DFT results

Compound & Space group & System & Theory & Remark & Result \\
\hline
an O vacancy holding one H in amorphous InGaZnO4 of low density (5.24 g/cm³) & - & charge +1, with H bonded to Zn at 1.65 Å, In at 1.83 Å, and 2.75 Å from the nearest O & r²SCAN & a learned potential made the glass; this method's wavenumbers just missed their lab check & highest harmonic wavenumber of H 1677 cm-1; Bader charge of H -0.39 e \\
clean tungsten (110) surface & - & reaction [C4H10O3P]H* + Ru(EtCp)2 → [C4H10O3P]Ru(EtCp)* + EtCpH (Ru(EtCp)2 = bis(ethylcyclopentadienyl)ruthenium) at a full inhibitor layer of butylphosphonic acid (bound by BuPO3H2 → PC4H10O3* + ½ H2; 5.4 per nm²), less one molecule per cell,, surface cell area 1.48 nm², p = 10 Pa & transition-state theory on rev-vdW-DF2//r2SCAN+rVV10 & not checked against measurements; from a constrained structure, not a true saddle; the final products' energy is unknown; the reference layer relaxed to a lower form; with estimated vibrations & log10 of the net rate per site in s⁻¹, ignoring competing reactions (150 °C) -63.3; log10 of the net rate per site in s⁻¹, ignoring competing reactions (250 °C) -51.6; log10 of the net rate per site in s⁻¹, ignoring competing reactions (350 °C) -43.6 \\
amorphous SiO2 with 4.1 OH/nm² & - & reaction Ru(tmm)(CO)3 → Ru(tmm)(CO)2* + CO (Ru(tmm)(CO)3 = tricarbonyl(trimethylenemethane)ruthenium) at a full inhibitor layer of (3-aminopropyl)triethoxysilane (bound by APTES + H* → SiC7H18NO2* + C2H6O; 1.4 per nm²), less one molecule per cell,, surface cell area 1.45 nm², p = 10 Pa & transition-state theory on optB88-vdW//r2SCAN+rVV10 & not checked against measurements; one patch of a glass that a learned potential made; the slab has a lower form; with estimated vibrations & log10 of the net rate per site in s⁻¹, ignoring competing reactions (150 °C) -11.0; log10 of the net rate per site in s⁻¹, ignoring competing reactions (250 °C) -9.2; log10 of the net rate per site in s⁻¹, ignoring competing reactions (350 °C) -8.0 \\
bare Mo(110) & - & dicarbonyl(methylcyclopentadienyl)(nitrosyl)molybdenum adsorbed on a full inhibitor layer of acetic acid (bound by AcOH → C2H3O* + O* + ½ H2; 3.9 per nm²), less one molecule per cell,, 1.54 nm² cell & optB88-vdW//r2SCAN+rVV10 & not checked against measurements & molecular adsorption energy (negative if bound) -2.35 eV \\
NO over Ir(111) partly covered by a (2×2) O adlayer of one-quarter monolayer in fcc threefold hollows & - & non-dissociative adsorption, θ = 0.98 nm⁻² & rev-vdW-DF2 & - & shortest bond from adsorbate N to surface Ir 1.77 Å \\
the head-to-tail 90° domain wall on (011) in polar orthorhombic (Pca21) Zr0.75Hf0.25O2 & - & a twin that exchanges b and c, by the operation (-a,c,b), cations ordered with one Hf in each 12-atom cell & r²SCAN & not checked against measurements & wall energy 528.2 mJ/m²; barrier for the whole wall to move one step (with oxygen staying in its cation tetrahedron) 137.0 mJ/m²; change in polarization across the wall (with oxygen staying in its cation tetrahedron) 73.4 μC/cm² \\
gaseous ZnCl(NH3) & - & name: amminechlorozinc & ωB97M-V//ωB97X-D3(BJ) & not checked against measurements & adiabatic electron affinity (the anion is in loosely held pieces) 1.82 eV \\
amorphous SiCN:H with a hydrogen content of 39 at.% (simulation cell Si36N22C28H54) & - & reaction Si-N + H2 → Si-H + H-N of one molecule with one Si-N bond, at one 1.77 Å bond picked for a low product, with the attacked Si bonded to 1 H, 1 N and 2 C, and the leaving N to 1 H and 2 Si at angles of 114° and 121° to the bond & r2SCAN on r2SCAN+rVV10 geometries & not checked against measurements; the glass is a bond-switching model & energy of the molecule beside the bond before it reacts (relative to the free gas and the empty glass) -0.02 eV \\
4H-SiC & - & substitutional gadolinium impurity at the silicon site, 1×10²⁰ cm⁻³ defects of charge -1 on quasi-cubic Si sites of the 4H lattice, mean over crystal directions, ignoring scattering by free carriers & r2SCAN + T-matrix and Boltzmann transport & this method missed its lab check on dopants that give free carriers; the defect's scattering is probably a little low & reduction of the lattice thermal conductivity at 300 K 69 %; added thermal resistivity at 300 K 5.2 m K/kW \\
interstitial H in non-crystalline Ga2O3 & - & sample #6, 180 atoms & HISS + transition-state theory with r2SCAN prefactors & a learned potential made the glass; the activation energy is too high, to judge by measurements; the highest saddle's energy is only estimated & log10 of the defect's diffusivity in cm²/s (charge +1, at 100 °C) -24.7; log10 of the defect's diffusivity in cm²/s (charge +1, at 200 °C) -19.9; log10 of the defect's diffusivity in cm²/s (charge +1, at 300 °C) -16.8; log10 of the defect's diffusivity in cm²/s (charge +1, at 400 °C) -14.6 \\
polar orthorhombic (Pca21) Hf0.5Zr0.5O2 with Mg on 6.25% of the cation sites and compensating vacancies on 3.12% of the O sites & - & (111) film at 0% biaxial strain, one quasi-random Hf15Zr15Mg2O62 cell & r²SCAN & not checked against measurements & mean static permittivity (at fixed strain) 23.5; static permittivity normal to the film (at fixed strain) 24.0; mean optical permittivity 4.72; static permittivity along the long axis a (at fixed strain) 20.0; static permittivity along b (at fixed strain) 24.5; static permittivity along the polar axis c (at fixed strain) 26.1 \\
the reaction Mo(NH2)Br2* + H* → Mo(NH2)Br* + HBr* on Mo/N-terminated β-Mo2N(001) & - & - & harmonic transition-state theory on RPBE//rev-vdW-DF2 & close to its periodic image, so may depend on the cell's size; no saddle, and the path may rise further & log10 of the forward rate constant in s⁻¹ (200 °C, per site at unit coverages) -9.2; log10 of the forward rate constant in s⁻¹ (300 °C, per site at unit coverages) -5.2; log10 of the forward rate constant in s⁻¹ (400 °C, per site at unit coverages) -2.4 \\
θ-Al2O3 & - & vacancy–vacancy defect pair (Va(Al)–Va(O)), charge -2, spin 1/2, on the Al site with 4 O at a mean 1.77 Å and the O site with 3 Al at a mean 1.83 Å, about Cs symmetry, nucleus: Al with 5 O at 1.85 to 1.99 Å, with the most spin, mean of 2 alike & r2SCAN on HSE06 geometries & the isotropic part lacks core polarization & isotropic ²⁷Al hyperfine coupling a 322 MHz; axial ²⁷Al hyperfine coupling b (A∥ = a + 2b) 18.9 MHz \\
the aqueous cleavage of the Si-N bond of Si(NH2)3-NHCH3 (a cluster model of SiCN) by H3PO4 & - & 3 further explicit waters, etchant at 1 mol/L, associative path & r2SCAN-D4/SMD//B3LYP-D4 & this method missed its lab check & Gibbs energy of the reactant complex relative to the separated reactants (25 °C) -38.6 kJ/mol; Gibbs energy of the first transition state relative to the separated reactants (Si-O forms and H transfer, 25 °C) -13.9 kJ/mol; Gibbs energy of the first intermediate relative to the separated reactants (adduct, 25 °C) -100.0 kJ/mol; Gibbs energy of the second transition state relative to the separated reactants (H transfer, 25 °C) -79.2 kJ/mol; Gibbs energy of the second intermediate relative to the separated reactants (adduct, 25 °C) -83.9 kJ/mol; Gibbs energy of the third transition state relative to the separated reactants (Si-O forms, 25 °C) -60.8 kJ/mol \\
otherwise clean 1 ML Ge/Si(001)-(2×1) & - & reaction AsH2* → AsH* + H* (decomposition of an adsorbed fragment; the group's H moves to a surface Ge atom that is three or more bonds from its site, and its As atom bonds to a surface Ge atom that is two bonds from its site) at the two atoms of one dimer (Ge-AsH2 and Ge-H), A = 2.36 nm² per surface cell & r2SCAN+rVV10 & this method missed its lab check on barriers; a lower path may exist; other bonds change too; the saddle covers only part of the step & activation barrier 2.00 eV \\
NH2/NH-terminated β-Si3N4(0001) (6.0 NH2 nm⁻², 6.0 NH nm⁻²) & - & band of the Si-N stretch of NH2 bonded to Si (mixed with the motion of the slab's own bonds; 2 modes per cell) at the reacting site before the step N-H* + SiMe3(NMe2) → N-SiMe2(NMe2)* + CH4, in-plane cell area of 1.5 nm² & r2SCAN+rVV10 & such values missed their lab check in r2SCAN+rVV10 & harmonic wavenumber (intensity-weighted mean) 836 cm-1; harmonic wavenumber with D in place of H 794 cm-1 \\
bare a-HfO2 & - & etch step *OH + *OH → *O + H2O(g) (H2O forming from OH and a neighbouring OH; once the site has reacted with 2 HF), surface area of 1.19 nm² per cell & ωB97M-V//r2SCAN+rVV10 & not checked against measurements; one patch of a glass that a learned potential made; the initial surface may have a lower form & activation barrier 1.65 eV; reverse barrier (from the adsorbed products) 0.60 eV \\
freestanding 1T-PtSe2 monolayer with one Al adatom & - & - & r2SCAN+rVV10 & depends on the cell's size; the same atoms are lower as another defect; such values missed their lab check & transition level above valence band (+1/0) 0.43 eV; transition level below conduction band (+1/0) 1.14 eV; transition level relative to the vacuum level (+1/0) -5.52 eV \\
H2O2 on TiN(111) with θ(O) = 1 ML in the next N lattice positions and θ(H) = 1/3 ML on top of the O & - & non-dissociative adsorption, θ = 1.08 nm⁻² & rev-vdW-DF2 & not checked against measurements; an idealized termination; at best metastable, as a reacted form is lower in r2SCAN+rVV10 & adsorption energy (negative if bound) -0.77 eV \\
amorphous In2O3 & - & In atom (bonded to 5 O; 3.99 Å from the defect) (the higher in coupling of 2 such) at an O vacancy (charge 0; the missing O was bonded to 4 In; nearest metals In at 2.0 Å, In at 2.0 Å, In at 2.4 Å, In at 2.7 Å and In at 4.0 Å) & r²SCAN & such values missed their lab check, which had only other elements; a learned potential made the glass; it may ionize in a larger cell; the sign means little, as η is near 1 & quadrupole coupling C_Q of ¹¹⁵In -160 MHz; field-gradient asymmetry η 0.99 \\
diamond-cubic Ge & Fd-3m, #227 & silicon–hydrogen defect pair (Si(Ge)–H(i)), at the measured lattice, charge -1, C3v symmetry, local vibrational mode: the highest of 3, mainly a stretch of Si-H & HSE06 & the cell may be too small; rough, as the stretch pulls hard on its neighbours & harmonic wavenumber (64-site cell, one k-point) 1669 cm-1 \\
unsaturated bond on a Si atom bonded to three N atoms, close to the interface of Si3N4 on the polar faces of Al0.25Ga0.75N & - & 5.1 Å into the amorphous Si3N4 from interface 2, the N face, (000-1), of Al0.25Ga0.75N against Si3N4, total charge 0, reaction: Si• + H2 → Si-H + H & HSE06 & one path at one site in one model; not checked against measurements & forward barrier 0.45 eV; reverse barrier 0.13 eV; reaction energy (final less initial state) 0.32 eV \\
SiHOC(CH3)(CHC(CH3)(O))(a) → SiOC(CH3)(CHC(CH3)(O))(a) + H(a) on ruthenium(0001) & - & - & harmonic transition-state theory on RPBE//rev-vdW-DF2 & - & log10 of the forward rate constant in s⁻¹ (200 °C) 10.8; log10 of the forward rate constant in s⁻¹ (300 °C) 11.3; log10 of the forward rate constant in s⁻¹ (400 °C) 11.6; log10 of the backward rate constant in s⁻¹ (300 °C, per site at unit coverages) 9.6 \\
non-crystalline In–Ga–Zn oxide with [In]:[Ga]:[Zn] = 5:1:3 & - & O atom (bonded to 1 Ga and 2 Zn; 3.10 Å from the defect) at interstitial H (charge -1; as H on metal; nearest metals Zn at 1.6 Å, Zn at 1.7 Å, Zn at 2.9 Å, In at 2.9 Å and Ga at 3.0 Å) & LAK on r2SCAN geometries & such values missed their lab check; a learned potential made the glass; usually not the lowest form at this charge; the sign means little, as η is near 1 & quadrupole coupling C_Q of ¹⁷O 4.72 MHz \\
hexagonal WC & P-6m2, #187 & cleavage along the (11-20) plane, WC-type, cleaved between atomic planes spaced 1.46 Å apart, both surfaces W/C-terminated & PBEsol on rescaled r2SCAN geometries & not checked against measurements; may be of another magnetic state & relaxed work of separation (both faces together, in the 1×1 cell) 8.34 J/m²; rigid work of separation (both faces together, unrelaxed) 9.38 J/m²; peak traction (in rigid separation, estimated at r2SCAN's peak opening) 71.7 GPa \\
orthorhombic TiAs2 & Pnnm, #58 & r2SCAN-relaxed structure, c < a < b & PBEsol + Boltzmann transport with a constant relaxation time & the same calculation in r2SCAN missed its lab check on Hall coefficients for a constant mean free path; so anisotropic that a polycrystal's value can lie far from the mean & ordinary weak-field Hall coefficient at 295 K (negative if electron-like) (field along a) -18.7 ×10⁻¹⁰ m³/C; ordinary weak-field Hall coefficient at 295 K (negative if electron-like) (field along b) -4.45 ×10⁻¹⁰ m³/C; ordinary weak-field Hall coefficient at 295 K (negative if electron-like) (field along c) -38.4 ×10⁻¹⁰ m³/C; ordinary weak-field Hall coefficient at 295 K (negative if electron-like) (averaged over directions) -20.5 ×10⁻¹⁰ m³/C \\
amorphous In-Zn oxide (In:Zn = 1:2) & - & O atom (bonded to 2 In and 2 Zn; 2.77 Å from the defect) at interstitial H (charge -1; as H on metal; nearest metals In at 1.9 Å, In at 1.9 Å, In at 3.1 Å, Zn at 3.1 Å and Zn at 3.2 Å) & r²SCAN & not checked against measurements; a learned potential made the glass; usually not the lowest form at this charge; without the cell's charged background, about 0.2 eV higher per unit of positive charge; with the core hole its sign may differ & initial-state O 1s binding-energy shift (relative to its element's mean in the defect-free film) -0.18 eV; initial-state O 1s binding-energy shift (relative to the same atom without the defect) -0.07 eV \\
(11-20)-oriented 180° domain wall in Al0.750Sc0.125B0.125N with the wurtzite structure & - & armchair inversion domain wall, one random 240-site supercell & r2SCAN+rVV10 & - & mean bond length of Al (inside a domain) 1.894 Å; mean bond length of Sc (inside a domain) 2.084 Å; mean bond length of B (inside a domain) 1.622 Å; mean bond length of Al (at the wall) 1.889 Å; mean bond length of Sc (at the wall) 2.093 Å; mean bond length of B (at the wall) 1.580 Å \\
InMe3 adsorbed on Si(111), with one H on each top Si atom & - & non-dissociative adsorption, θ = 0.87 nm⁻² & r2SCAN+rVV10 & - & net Bader charge on the adsorbate -0.03 e; vacuum level shift on adsorption 0.18 eV \\
gas-phase reaction Ta(iPr)F4 → TaHF4 + propene & - & - & CCSD(T)//PBE0-D3(BJ) & not checked against measurements & activation enthalpy at 298 K (one step) 138.1 kJ/mol \\
gas-phase dissociative ionization e⁻ + GaCl3(SMe2) → GaCl3 + Me2S⁺ + 2 e⁻ & - & - & r2SCAN-D4//ωB97X-D3(BJ) & not checked against measurements & thermochemical threshold energy at 0 K 9.59 eV \\
adsorbate-free Rh(111) & - & reaction N2H4 → NH2* + NH2* (dissociative adsorption), A = 0.99 nm² per surface cell & r2SCAN+rVV10 & r2SCAN+rVV10's magnetism here may be an artefact & N-N distance at the transition state (a bond that the reaction breaks) 2.05 Å; lower bound on the transition state's imaginary frequency 274 cm-1 \\